Simulation summary

According to SevenNet-0 (machine-learned potential), the V$_{O}^{×}$ defect (next to 3 Ga and 1 Zn) in Ga4 Mg1 O8 Zn1 in C2/m, #12 (28-atom cell, from the pure elements) has a defect formation enthalpy ΔH$_f$ of 4.73 eV.
At the AM05 level, Ge2 Pd2 S1 Se1 in P2$_1$, #4 (remark: doubtful: it includes the strain energy of another functional's geometry) shows a formation energy from the elements of -0.44 eV/atom.
At the r2SCAN level, Cs3 Sb3 Sn1 in Cm, #8 shows an average volume per atom of 45.5 Å3/atom.
According to PBEsol+DMFT, a sheet of PtV2Te6 in C2/m (1 layer) has a largest persistent d-electron local moment in the paramagnet of 1.326 Bohr magnetons, a largest instantaneous d-shell moment m$_{inst}$ of 2.241 Bohr magnetons and a mass enhancement factor of 2.633.
According to LDA, the (001) surface of Ag8In2Sn in C2/m (12.7 Å film) has a density of states within about 0.2 eV of the Fermi energy of 0.347 states/eV per atom.
According to HSE06, Ga3AlP3Sb in Pmm2 has a computed max. energy gap near E$_F$ of 1.437 eV and a computed E$_{LUMO}$ − E$_{HOMO}$ of 1.437 eV.
At the r2SCAN level, the V$_{Pt}^{×}$ defect (site 1 of 3) in Al3 La2 Pt4 Sn1 in P$\bar{4}$m2, #115 (30-atom cell) shows a mean outward relaxation of the nearest neighbours around the defect of -0.109 Å and a displacement d$_{max}$ of the most displaced host atom of 0.153 Å.
At the HSE06 level, Cu3In in C2/m shows a density of states within about 0.4 eV of the Fermi energy of 0.230 states/eV per atom.
According to r2SCAN, a neutral H interstitial in Sc8C2O in C2/m (33-atom cell) has a displacement d$_{max}$ of the most displaced host atom of 0.019 Å.
According to HSE06, thortveitite (Sc2Si2O7) in C2/m has a computed max. energy gap near E$_F$ of 6.454 eV and a computed E$_{LUMO}$ − E$_{HOMO}$ of 6.454 eV.
According to HSE06, the (11$\bar{2}$0) face of Hg1 Se4 Zn3 in P3m1, #156 (4.1 Å film) has a computed min. direct gap of 3.175 eV.
According to PBEsol, the (100) face of Fe2 O3 Se2 Sm2 in I4/mmm, #139 (3.9 Å film) has a density of states within about 0.2 eV of the Fermi energy of 1.920 states/eV per atom, a spin polarisation near the Fermi level of 86.02 % and a maximum local spin moment of 5.061 Bohr magnetons.
According to HSE06, the C$_{As}$ defect (site 1 of 2) in As1 Ca1 Se3 in P1, #1 (1 in 6) (remark: doubtful) has a computed max. energy gap near E$_F$ of 0.783 eV.
According to vdW-DF3-opt2, the (100) surface of CaScSe2 in P4/nmm (9.9 Å film) (remark: doubtful) has a density of states within about 0.2 eV of the Fermi energy of 0.650 states/eV per atom.
According to r²SCAN+rVV10, the Cr$_{Mo}$ defect (site 1 of 3) in Mo3 S6 Te2 W1 in P3m1, #156 (1 in 9) has a substitution energy of 1.31 eV.
At the r2SCAN level, TaV5W6 in Immm shows a density of states within about 0.4 eV of the Fermi energy of 0.839 states/eV per atom.
According to BEEF-vdW, a sheet of Pt1 Se4 V1 in C2/m, #12 (2 layers) has an IP of 5.23 eV.
According to r2SCAN, Ga1 Pd9 Ta2 in P4/mmm, #123 has a density of states within about 0.4 eV of the Fermi energy of 0.666 states/eV per atom.
According to PBEsol+DMFT, the Sb$_{Ti}$ defect in Ba2 O6 Ti1 Zr1 in P4mm, #99 (1 in 4) has a largest persistent d-electron local moment in the paramagnet of 0.951 Bohr magnetons and a largest instantaneous d-shell moment m$_{inst}$ of 1.377 Bohr magnetons.
According to r2SCAN, As substituting for Te (site 2 of 4) in Cd4ZnSTe4 in Cm (1 in 12) has a substitution energy of 1.59 eV.
According to DD-RSH-CAM, Cd5 S2 Te4 Zn1 in P1, #1 has a computed max. energy gap near E$_F$ of 1.634 eV and a computed E$_{LUMO}$ − E$_{HOMO}$ of 1.634 eV.
At the r²SCAN+rVV10 level, Ni2 Pd1 Sn4 in C2/m, #12 shows a computed bandgap energy of 0.00 eV.
At the HSEsol level, the V$_{La}^{×}$ defect in B1 Ir2 La1 Zn2 in P4/mmm, #123 (24-atom cell) shows a density of states within about 0.4 eV of the Fermi energy of 0.310 states/eV per atom.
At the r2SCAN level, Li substituting for Cd in BaPt2Cd4 in P42/mnm (1 in 16) shows a unit cell dimension a of 8.439 Å, a c-axis length of 4.431 Å, a ⟨d⟩ from the doped site to its 9 NNs of 2.948 Å and a ΔV/V (per-atom volumes) of -0.733 %.
At the r²SCAN+rVV10 level, the (101) surface of CrPt5 in P4/mmm (10.6 Å film) shows a total magnetic moment per atom of 0.51 μ_B/atom.
At the r2SCAN level, the (10$\bar{1}$0) face of Cu1 In1 La1 in P$\bar{6}$2m, #189 (12.9 Å film) shows a mean NN distance of 2.895 Å, a film thickness (nucleus to nucleus) of 11.68 Å and a shortest interatomic distance of 2.781 Å.
At the PBEsol level, In1 Sb1 Sn1 in P6$_3$mc, #186 shows a bulk elastic modulus of 39 GPa.
At the HISS level, a neutral Ge vacancy (site 1 of 2) in a sheet of SnGeSe2 (32-atom cell) (remark: doubtful: the k-mesh, or the interpolation on it, may be too coarse) shows a conduction band minimum below the vacuum level of 4.70 eV.
According to AM05, the (001) surface of Au2Ag8In in C2/m (12.5 Å film) has a work function φ of 4.09 eV.
According to r²SCAN+rVV10, N8 Re1 Si5 in P1, #1 (far pair) has a total spin moment per cell of 2 Bohr magnetons and a maximum local spin moment of 0.489 Bohr magnetons.
At the PBEsol level, the In$_{Ge}$ defect in Ge1 O6 Ta2 in Cc, #9 (1 in 4) shows a total spin moment per cell of 1 Bohr magnetons and a maximum local spin moment of 0.211 Bohr magnetons.
According to PBEsol, the (110) surface of CrNi5 in P4/mmm (3.5 Å film) has a density of states within about 0.2 eV of the Fermi energy of 1.672 states/eV per atom, a spin polarisation near the Fermi level of -55.87 % and a maximum local spin moment of 0.719 Bohr magnetons.